Computed values

Nb4W3Mo4 (space group C2/m) by r2SCAN+SOC => mean density of states in a window of roughly ±0.4 eV centred on EF 0.518 states/eV per atom
Au₁₂AgZn₃ (space group #123), neutral interstitial gold, 32-atom supercell by GGA-PBEsol (remark: doubtful) => mean density of states in a window of roughly ±0.4 eV centred on EF 0.275 states/eV per atom
MoN (space group #156), iron on the molybdenum site, 1 in every 18 substituted by GGA-PBEsol => mean density of states in a window of roughly ±0.4 eV centred on EF 0.522 states/eV per atom, spin polarization around the Fermi energy -7.75 %, net spin magnetic moment per cell 2.803 Bohr magnetons, largest local magnetic moment (spin contribution) 2.729 Bohr magnetons
NbW4 (space group I4/m) by HISS => mean density of states in a window of roughly ±0.4 eV centred on EF 0.289 states/eV per atom
Ta4Mo2RuCo (space group R-3m), neutral Mo-on-Ta antisite (next to 3 Co, 4 Mo and 1 Ru), 32-atom cell by HSE => mean density of states in a window of roughly ±0.4 eV centred on EF 0.273 states/eV per atom, spin polarization around the Fermi energy 28.06 %, net spin magnetic moment per cell 6.055 Bohr magnetons, largest local magnetic moment (spin contribution) 1.870 Bohr magnetons
HgAsP (space group #156), tin on the phosphorus site, 1 in every 9 substituted by rVV10 => mean density of states in a window of roughly ±0.4 eV centred on EF 0.136 states/eV per atom
Hf₂ZrNi₄Si₄ (space group #12), neutral interstitial silicon, 33-atom supercell by r2SCAN+rVV10 => mean density of states in a window of roughly ±0.4 eV centred on EF 0.379 states/eV per atom
Sc8CN3S3 (space group R-3m) by r²SCAN => mean density of states in a window of roughly ±0.4 eV centred on EF 0.335 states/eV per atom
TaRhCu₂ (space group #119) by HSE12s => mean density of states in a window of roughly ±0.4 eV centred on EF 0.469 states/eV per atom
Sr5Au4Ge (space group P4/mmm), La substituting for Sr (site 3 of 3), 1 in 20 by GGA-PBEsol => mean density of states in a window of roughly ±0.4 eV centred on EF 0.561 states/eV per atom
Zr₇In (space group #225), neutral zirconium vacancy defect (next to 2 In and 10 Zr), 32-atom supercell by GGA-PBEsol => mean density of states in a window of roughly ±0.4 eV centred on EF 1.370 states/eV per atom
A15 V3Au (space group Pm-3n), Ge substituting for Au, 1 in 8 by r²SCAN => mean density of states in a window of roughly ±0.4 eV centred on EF 1.210 states/eV per atom
Mg₂Pt₅Sb (space group #55), arsenic on the antimony site, 1 in every 4 substituted by GGA-PBEsol => mean density of states in a window of roughly ±0.4 eV centred on EF 0.360 states/eV per atom
TaW₃S₂Se₆ (space group #187) by rVV10 => mean density of states in a window of roughly ±0.4 eV centred on EF 0.185 states/eV per atom, Voigt–Reuss–Hill shear modulus 30.90 GPa, aggregate Young's modulus Y (VRH) 77.48 GPa, single-crystal elastic constant C11 175.5 GPa, single-crystal elastic constant C12 46.58 GPa, single-crystal elastic constant C13 12.76 GPa
ZrRuSb (space group #216), lead on the antimony site, 1 in every 8 substituted by HSE => mean density of states in a window of roughly ±0.4 eV centred on EF 0.905 states/eV per atom
Sr3Mg2In9 (space group C2/m), Ag substituting for In (8-fold site), 1 in 18 by rev-vdW-DF2 => mean density of states in a window of roughly ±0.4 eV centred on EF 0.360 states/eV per atom